Calculated properties

crystal; symmetry; method; computed VBM–CBM gap [eV]
Sn2SiO6; P21/c; r²SCAN+rVV10; 2.3